compound; space group; case; method; remark; electron effective mass m* [m_0]
SrO2; Pnma, orthorhombic; (010)-plane biaxial strain: +1%; PBEsol; doubtful: the k-points may have missed a band edge, or a crossing of bands; 1.12